Simulation summary

As measured, unstrained SnSe2 (CdI2 type, P-3m1) has a smallest direct gap of 1.62 eV (single crystal, 300 K, forbidden direct transitions, optical absorption edge).
Q: What does DFT (PBEsol) give for SnSe$_{2}$ [I$\bar{4}$2d, No. 122] (-3% axial strain in the [110] direction) (remark: doubtful: it relaxed to a cell whose proportions differ from the given one's by over 8%)?
A: The computed smallest direct gap is 0.914 eV.

Q: What does GW (G0W0 from r2SCAN) give for Sn$_{5}$SSe$_{3}$Te [R3m, No. 160] (remark: doubtful)?
A: The computed smallest direct gap is 0.335 eV.

Q: What does hybrid DFT (HSE06) give for RbHS [P2$_{1}$/m, No. 11] (biaxially strained by -1.5% in the (010) plane)?
A: The computed smallest direct gap is 4.286 eV.

Q: What does DFT (PBEsol) give for AuScS$_{2}$ [R$\bar{3}$m, No. 166]?
A: The computed smallest direct gap is 1.777 eV.

Task: estimate the DFT-LDA result for SrBeSbH [P3m1].
Answer: computed smallest direct gap 2.040 eV

Task: estimate the hybrid DFT (HSE06) result for Be$_{4}$Se$_{3}$O [P$\bar{4}$3m, No. 215].
Answer: computed smallest direct gap 2.595 eV

Task: estimate the hybrid DFT (HSE06) result for SnZn$_{4}$Te$_{2}$Se$_{3}$ [Cm, No. 8].
Answer: computed smallest direct gap 2.059 eV

Q: What does HSE06+D3 give for HgB$_{2}$C$_{8}$N$_{8}$ [P$\bar{3}$m1, No. 164] (biaxially strained by -1.5% in the (0001) plane)?
A: The computed smallest direct gap is 6.436 eV, the energy relative to the unstrained cell is 1.137 meV/atom and the mean in-plane stress, positive in tension is -0.651 GPa.

Task: estimate the HISS result for NaIBr$_{2}$ [P6$_{3}$/mmc, No. 194].
Answer: computed smallest direct gap 2.852 eV, hole mass (harmonic mean over directions) 1.464 m_e, shear modulus (Hill average) 2.44 GPa, Young's modulus (Hill average) 6.87 GPa, elastic constant C11 12.57 GPa and elastic constant C12 6.27 GPa

Task: estimate the AM05 result for Ba$_{2}$SrP$_{2}$O$_{6}$ [C2/m, No. 12] (in the Ba$_{2}$SrB$_{2}$O$_{6}$ lattice).
Answer: computed smallest direct gap 0.335 eV

Q: What does GW (G0W0 from PBEsol) give for Zn5S2SeTe2 [R3m] (+1% uniaxial strain along [1-100])?
A: The computed smallest direct gap is 1.165 eV.

Task: estimate the QSGW result for KLi$_{2}$P [R$\bar{3}$m, No. 166].
Answer: computed smallest direct gap 2.186 eV